First-principles data

formula, theory, shortest bond from adsorbate C to surface Ru [Å], shortest bond from adsorbate H to surface Ru [Å], shortest bond from adsorbate O to surface Ru [Å], longest C-C bond length within the adsorbate [Å], C-H bond length within the adsorbate [Å], C-O bond length within the adsorbate [Å]
CH₃C(C)CC(CH₃)CHO* on Ru(101̄1), rev-vdW-DF2, 2.05, 1.93, 2.13, 1.50, 1.17, 1.38